Simulation summary

vacuum-separated ZrO2 (001) slab containing 6 cation planes and constructed from the antipolar orthorhombic structure (space group Pbca), indexing cell 10.1 Å × 5.3 Å × 5.1 Å, H2O uptake of 2 per 53 Å² per side; LDA on r²SCAN+rVV10 geometries (remark: the same calculation in r2SCAN+rVV10 missed its lab check; the bare film is only metastable); total-energy change on adsorption per H2O added to the pristine slab (negative if stabilizing): -2.416 eV
t-HfO2 (001) slab in vacuum (P42/nmc, 4 cation layers), indices w.r.t. 3.6×3.6×5.2 Å cell, O swapped for 2 F on both sides, 2× per side per 25 Å²; HSE06 on r²SCAN+rVV10 geometries (remark: not checked against measurements; the film left that phase as it relaxed, and what it became depends on the search; the bare film is only metastable); ΔE_rxn per O exchanged for 2 F (clean-slab reference, HF consumed, H2O formed, negative if favored): -2.186 eV
a free-standing (011) film of 6 cation layers cut from polar orthorhombic (Pca21) Hf0.5Zr0.5O2, polar axis c, Hf and Zr in alternate planes, with 1 × (OH⁻ added on the positive face and H⁺ added on the negative face) per 37 Å² cell; PBEsol on r²SCAN+rVV10 geometries (remark: not checked against measurements; the bare film is only metastable); H2O adsorption energy per pair of charges placed on the faces, relative to the clean slab (negative if exothermic): -2.994 eV